Q: What does DFT (r2SCAN) give for a Mo dopant on a vanadium site in AgVZr (P4/nmm, tetragonal) (1 out of 8)?
A: The substitutional energy is -0.26 eV.